1. CoCuSn2 (P-3m1), -1.6% biaxial strain in the (11-20) plane: PBEsol (remark: doubtful) strain normal to the (11-20) plane 1.841 %
2. B4 MgO, under biaxial strain of +3% in the (11-20) plane: PBEsol strain normal to the (11-20) plane -2.704 %